Within DFT (r2SCAN), Sr4Cr6SO16 in C2 is found to have a largest spin moment on one atom of 2.770 μB.